Relaxed structures from a DFT study of P substituting for Co at the coincidence interface of Si-terminated CoSi2(111) with N-terminated wurtzite AlN(000-1)

They can include metastable forms and reference structures, such as a clean host or a free molecule. Learned potentials proposed many of the starting structures, and made any amorphous part.

A slab (Al52Co35N52PSi72, net moment 8 μB), relaxed in r2SCAN with the first 53 atoms held:
212
Lattice="11.2757 0 0 -5.6379 9.765 0 0 0 33.66" pbc="T T F"
N 0.176 6.709 13.651
N 9.715 0.719 13.846
N 4.488 2.232 13.799
N 7.559 2.936 13.782
N -0.649 3.712 13.794
N 2.351 4.533 13.793
N 5.415 5.24 13.789
N -2.798 5.924 13.778
N 3.19 7.514 13.79
N 6.253 8.213 13.85
N -2.012 8.928 13.806
N 0.988 9.7 13.783
N 1.488 1.466 13.862
Al 6.229 1.706 14.346
Al 3.259 0.918 14.441
Al 9.303 2.517 14.44
Al 4.09 4 14.354
Al 7.144 4.7 14.353
Al -1.04 5.482 14.376
Al 1.856 6.281 14.371
Al 4.889 6.96 14.434
Al -0.272 8.388 14.364
Al 1.117 3.248 14.46
Al -3.301 7.631 14.463
Al 2.716 9.279 14.459
Al 0.179 0.21 14.569
Si 2.111 7.807 16.637
Si -1.71 7.852 16.642
Si 2.057 1.276 16.737
Si 9.616 1.294 16.721
Si 0.177 4.501 16.654
Si 5.817 7.832 16.716
Si 5.848 1.311 16.752
Si 3.943 4.515 16.758
Si 7.682 4.557 16.756
Co 0.189 6.721 16.759
Co 0.189 0.208 17.189
Co 3.943 0.233 17.203
Co 7.775 0.165 17.151
Co -1.701 3.445 17.211
Co 1.996 3.418 17.222
Co 3.966 6.725 17.178
Co -3.564 6.808 17.154
Co 5.824 3.458 17.36
Si -1.681 5.663 17.95
Si 2.048 5.628 17.963
Si 0.211 8.884 17.974
Si 7.712 2.344 18.084
Si 0.158 2.354 18.128
Si 3.924 2.384 18.12
Si 5.842 5.656 18.052
Si -3.567 8.929 18.094
Si 3.972 8.88 18.094
N 3.216 0.968 6.536
N 9.28 2.467 6.5
N 4.081 3.968 6.55
N -1.122 5.465 6.548
N 4.951 6.968 6.5
N -0.26 8.471 6.539
N 0.176 0.207 6.617
N 6.244 1.714 6.627
N 1.04 3.209 6.615
N 7.112 4.72 6.625
N 1.91 6.225 6.621
N -3.29 7.731 6.614
N 2.782 9.23 6.613
Al 9.705 0.783 6.947
Al 4.462 2.233 6.928
Al -0.749 3.721 6.897
Al 5.327 5.244 6.912
Al 0.121 6.737 6.909
Al 3.281 7.458 6.939
Al 6.201 8.173 6.949
Al -1.95 9.019 6.909
Al 1.001 9.681 6.95
Al 1.532 1.44 6.964
Al 7.609 2.947 6.953
Al 2.391 4.451 6.957
Al -2.806 5.96 6.95
N 9.731 0.691 8.893
N 1.466 1.464 8.903
N 4.523 2.202 8.908
N 7.544 2.968 8.904
N -0.668 3.696 8.881
N 2.34 4.465 8.896
N 5.394 5.22 8.901
N -2.875 5.972 8.891
N 0.197 6.716 8.888
N 3.206 7.483 8.886
N 6.259 8.24 8.895
N -2.011 8.961 8.887
N 1.062 9.745 8.892
Al -1.113 5.453 9.343
Al -0.262 8.475 9.348
Al 0.181 0.21 9.448
Al 3.212 0.951 9.395
Al 6.247 1.719 9.431
Al 9.299 2.458 9.382
Al 1.045 3.213 9.432
Al 4.093 3.964 9.385
Al 7.111 4.718 9.427
Al 1.918 6.223 9.403
Al 4.954 6.976 9.384
Al -3.296 7.723 9.428
Al 2.784 9.229 9.428
N 3.204 0.952 11.349
N 9.299 2.456 11.332
N 4.084 3.975 11.339
N -1.12 5.448 11.282
N 1.931 6.23 11.312
N 4.948 6.987 11.336
N -0.27 8.48 11.29
N 2.777 9.241 11.349
N 0.181 0.21 11.376
N 6.243 1.71 11.357
N 1.065 3.21 11.357
N 7.126 4.71 11.351
N -3.302 7.707 11.353
Al 0.175 6.718 11.764
Al 9.723 0.714 11.908
Al 1.482 1.459 11.917
Al 4.498 2.216 11.862
Al 7.564 2.951 11.86
Al -0.674 3.714 11.855
Al 2.351 4.488 11.864
Al 5.39 5.232 11.856
Al -2.832 5.955 11.854
Al 3.212 7.489 11.862
Al 6.249 8.222 11.911
Al -1.998 8.958 11.861
Al 1.026 9.71 11.857
Si -3.572 6.739 19.542
Si 0.188 6.721 19.494
Si 3.954 6.724 19.549
Si 0.186 0.207 19.566
Si 3.938 0.215 19.568
Si 7.72 0.201 19.552
Si -1.696 3.455 19.567
Si 2.049 3.454 19.58
Si 5.825 3.466 19.641
Co -1.669 5.651 20.231
Co 2.045 5.652 20.241
Co 0.191 8.864 20.242
Co 5.832 5.66 20.337
Co -3.571 8.895 20.336
Co 3.95 8.886 20.334
Co 0.179 2.371 20.357
Co 3.928 2.371 20.374
Co 7.72 2.359 20.353
Si 5.828 1.27 21.089
Si 0.185 4.553 21.096
Si 3.932 4.568 21.083
Si 7.726 4.559 21.075
Si -1.688 7.804 21.095
Si 2.069 7.803 21.1
Si 5.828 7.811 21.144
Si 2.059 1.29 21.157
Si 9.587 1.284 21.154
Si 0.184 2.393 22.632
Si -1.682 5.644 22.575
Si 2.056 5.644 22.58
Si 5.825 5.659 22.649
Si -3.56 8.886 22.618
Si 0.188 8.879 22.581
Si 3.935 8.883 22.617
Si 3.925 2.371 22.674
Si 7.722 2.368 22.66
Co 5.825 1.273 23.385
Co 0.186 4.556 23.392
Co 3.928 4.566 23.379
Co 7.724 4.561 23.372
Co -1.689 7.805 23.39
Co 2.065 7.806 23.394
Co 2.036 1.279 23.473
Co 9.609 1.275 23.471
Co 5.827 7.838 23.463
Si 0.187 0.208 24.108
Si 5.828 3.467 24.139
Si 3.96 0.199 24.179
Si 7.69 0.199 24.184
Si -1.69 3.482 24.174
Si 2.065 3.485 24.178
Si -3.553 6.713 24.174
Si 0.188 6.722 24.171
Si 3.933 6.716 24.177
Si 2.123 1.329 25.711
Si 5.824 1.272 25.695
Si 9.524 1.329 25.71
Si 0.185 4.577 25.675
Si 3.923 4.566 25.69
Si 7.724 4.565 25.686
Si 5.824 7.742 25.704
Si -1.671 7.795 25.674
Si 2.044 7.795 25.677
Co 5.824 3.469 26.43
Co 3.915 0.22 26.488
Co 7.733 0.222 26.492
Co -1.687 3.436 26.483
Co 2.059 3.437 26.486
Co -3.596 6.743 26.483
Co 0.186 6.722 26.465
Co 3.969 6.744 26.486
P 0.186 0.209 26.923
Si 3.994 2.41 27.094
Si 7.654 2.411 27.096
Si -1.699 5.633 27.12
Si 2.072 5.634 27.123
Si 5.825 5.58 27.095
Si 0.186 8.896 27.126
Si 0.185 2.571 27.277
Si -3.407 8.795 27.28
Si 3.778 8.795 27.285

A slab (Al52Co35N52PSi72, net moment 8 μB), relaxed in r2SCAN with the first 53 atoms held:
212
Lattice="11.2757 0 0 -5.6379 9.765 0 0 0 33.66" pbc="T T F"
N 0.176 6.709 13.651
N 9.715 0.719 13.846
N 4.488 2.232 13.799
N 7.559 2.936 13.782
N -0.649 3.712 13.794
N 2.351 4.533 13.793
N 5.415 5.24 13.789
N -2.798 5.924 13.778
N 3.19 7.514 13.79
N 6.253 8.213 13.85
N -2.012 8.928 13.806
N 0.988 9.7 13.783
N 1.488 1.466 13.862
Al 6.229 1.706 14.346
Al 3.259 0.918 14.441
Al 9.303 2.517 14.44
Al 4.09 4 14.354
Al 7.144 4.7 14.353
Al -1.04 5.482 14.376
Al 1.856 6.281 14.371
Al 4.889 6.96 14.434
Al -0.272 8.388 14.364
Al 1.117 3.248 14.46
Al -3.301 7.631 14.463
Al 2.716 9.279 14.459
Al 0.179 0.21 14.569
Si 2.111 7.807 16.637
Si -1.71 7.852 16.642
Si 2.057 1.276 16.737
Si 9.616 1.294 16.721
Si 0.177 4.501 16.654
Si 5.817 7.832 16.716
Si 5.848 1.311 16.752
Si 3.943 4.515 16.758
Si 7.682 4.557 16.756
Co 0.189 6.721 16.759
Co 0.189 0.208 17.189
Co 3.943 0.233 17.203
Co 7.775 0.165 17.151
Co -1.701 3.445 17.211
Co 1.996 3.418 17.222
Co 3.966 6.725 17.178
Co -3.564 6.808 17.154
Co 5.824 3.458 17.36
Si -1.681 5.663 17.95
Si 2.048 5.628 17.963
Si 0.211 8.884 17.974
Si 7.712 2.344 18.084
Si 0.158 2.354 18.128
Si 3.924 2.384 18.12
Si 5.842 5.656 18.052
Si -3.567 8.929 18.094
Si 3.972 8.88 18.094
N 3.216 0.968 6.536
N 9.28 2.467 6.5
N 4.081 3.968 6.55
N -1.122 5.465 6.548
N 4.951 6.968 6.5
N -0.26 8.471 6.538
N 0.176 0.207 6.617
N 6.244 1.714 6.627
N 1.04 3.209 6.615
N 7.111 4.719 6.625
N 1.91 6.225 6.621
N -3.29 7.731 6.614
N 2.782 9.23 6.613
Al 9.705 0.783 6.947
Al 4.462 2.233 6.927
Al -0.749 3.72 6.897
Al 5.327 5.244 6.912
Al 0.122 6.737 6.909
Al 3.281 7.458 6.939
Al 6.202 8.173 6.949
Al -1.95 9.019 6.908
Al 1.001 9.681 6.949
Al 1.532 1.44 6.964
Al 7.609 2.947 6.953
Al 2.391 4.451 6.957
Al -2.806 5.96 6.951
N 9.731 0.691 8.893
N 1.466 1.464 8.903
N 4.523 2.202 8.907
N 7.544 2.968 8.904
N -0.668 3.696 8.881
N 2.34 4.465 8.896
N 5.394 5.22 8.901
N -2.875 5.972 8.891
N 0.197 6.716 8.888
N 3.206 7.483 8.886
N 6.259 8.24 8.895
N -2.011 8.961 8.887
N 1.062 9.745 8.891
Al -1.113 5.453 9.343
Al -0.262 8.475 9.348
Al 0.181 0.21 9.448
Al 3.212 0.951 9.394
Al 6.247 1.719 9.431
Al 9.299 2.458 9.382
Al 1.045 3.213 9.432
Al 4.093 3.964 9.385
Al 7.111 4.718 9.427
Al 1.918 6.223 9.403
Al 4.954 6.976 9.384
Al -3.296 7.723 9.428
Al 2.784 9.229 9.428
N 3.204 0.952 11.349
N 9.299 2.456 11.333
N 4.084 3.975 11.339
N -1.12 5.448 11.282
N 1.931 6.23 11.312
N 4.948 6.987 11.336
N -0.27 8.48 11.29
N 2.777 9.241 11.349
N 0.181 0.21 11.376
N 6.243 1.71 11.357
N 1.065 3.21 11.357
N 7.126 4.71 11.351
N -3.302 7.708 11.353
Al 0.175 6.718 11.764
Al 9.723 0.715 11.907
Al 1.483 1.459 11.916
Al 4.498 2.216 11.863
Al 7.564 2.951 11.86
Al -0.674 3.714 11.855
Al 2.351 4.488 11.864
Al 5.391 5.232 11.856
Al -2.831 5.955 11.855
Al 3.211 7.489 11.862
Al 6.249 8.222 11.91
Al -1.998 8.958 11.861
Al 1.026 9.71 11.858
Si -3.574 6.729 19.541
Si 0.189 6.721 19.518
Si 3.956 6.715 19.548
Si 0.187 0.207 19.579
Si 3.947 0.22 19.568
Si 7.714 0.206 19.551
Si -1.704 3.458 19.565
Si 2.058 3.457 19.58
Si 5.825 3.465 19.624
Co -1.677 5.646 20.244
Co 7.711 2.365 20.338
Co 2.056 5.646 20.253
Co 5.832 5.647 20.321
Co -3.567 8.892 20.34
Co 0.193 8.875 20.255
Co 3.947 8.884 20.337
Co 0.18 2.376 20.361
Co 3.938 2.377 20.359
Si 2.066 1.293 21.122
Si 5.827 1.279 21.123
Si 9.581 1.287 21.119
Si 0.188 4.558 21.098
Si 3.94 4.563 21.114
Si 7.72 4.556 21.107
Si -1.684 7.803 21.098
Si 2.066 7.801 21.1
Si 5.829 7.803 21.109
Si 3.936 2.375 22.628
Si 7.718 2.373 22.614
Si -1.696 5.635 22.595
Si 2.075 5.634 22.6
Si 5.829 5.652 22.604
Si -3.568 8.894 22.643
Si 0.192 8.899 22.602
Si 3.95 8.89 22.641
Si 0.187 2.38 22.657
Co 2.072 1.299 23.421
Co 5.829 1.314 23.443
Co 9.579 1.295 23.418
Co 3.966 4.546 23.435
Co 7.692 4.543 23.43
Co 0.19 4.557 23.386
Co -1.685 7.806 23.385
Co 2.068 7.806 23.389
Co 5.83 7.801 23.41
Si 5.831 3.469 24.065
Si 0.19 0.208 24.168
Si 3.944 0.195 24.18
Si 7.714 0.194 24.183
Si -1.673 3.469 24.174
Si 2.054 3.472 24.178
Si -3.556 6.734 24.175
Si 0.192 6.723 24.175
Si 3.941 6.737 24.176
Si 5.828 1.223 25.689
Si 2.054 1.287 25.695
Si 9.601 1.287 25.693
Si 0.19 4.539 25.695
Si 3.884 4.591 25.684
Si 7.772 4.59 25.68
Si -1.701 7.815 25.695
Si 2.081 7.815 25.698
Si 5.828 7.825 25.688
Co 0.19 0.211 26.456
Co 3.976 0.234 26.488
Co 7.68 0.234 26.491
Co -1.722 3.479 26.482
Co 2.103 3.48 26.485
Co -3.574 6.687 26.482
Co 0.19 6.722 26.47
Co 3.955 6.689 26.484
P 5.83 3.468 26.882
Si 0.189 2.393 27.111
Si -1.644 5.662 27.115
Si 2.023 5.663 27.117
Si 0.19 8.837 27.121
Si -3.558 8.884 27.114
Si 3.94 8.884 27.115
Si 3.793 2.293 27.273
Si 7.863 2.294 27.274
Si 5.829 5.817 27.271
